Computed values

MgNiO2 (R-3m) | r2SCAN | incompressibility 191 GPa